Simulation summary

| Crystal | Space group | Case | Theory | Remark | Isotropic part of the ³⁵Cl hyperfine interaction [MHz] | b(³⁵Cl) (with A∥ = a + 2b) [MHz] |
|---|---|---|---|---|---|---|
| monoclinic ZrO₂ | #14 | chlorine replacing oxygen next to strontium replacing zirconium, charge -2, spin 1/2, on the O site with 3 Zr at a mean 2.09 Å, about C1 symmetry, nucleus: Cl with 2 Zr at 2.45 to 2.49 Å, 2 O at 2.60 to 2.68 Å and 1 Sr at 2.74 Å, part of the defect, 2.49 Å from the atom with the most spin | r2SCAN on HSE06 geometries | the isotropic part lacks core polarization; in a test radical the isotropic part was over 25% off the all-electron value | -1.09 | 0.35 |